Within r2SCAN, from the optical spectrum, sodium zirconium sulfide (NaZrS₂) (R3̄m, No. 166) is found to have a conduction-electron plasma energy of 3.92 eV. intermetallic PdPb (Pm3̄m, No. 221) (wavelength: 633, thickness: 10) was studied in PBEsol, from the optical spectrum, where its conduction-electron plasma energy equals 7.22 eV.